DFT results

[ωB97X-D3(BJ)] gas-phase ligand exchange TaCp(CO)4 + AlH3 → TaH(CO)4 + AlH2Cp: r(Ta–C) of the reacting bond in the first reactant = 2.39 Å, Mayer bond order of the reacting Ta-C bond in the first reactant = 1.89, Ta Hirshfeld charge (first reactant) = 0.17 e, reacting Al-H bond distance in reactant 2 = 1.59 Å, Mayer bond order of the reacting Al-H bond in the second reactant = 0.95, Al Hirshfeld charge (reactant 2) = 0.49 e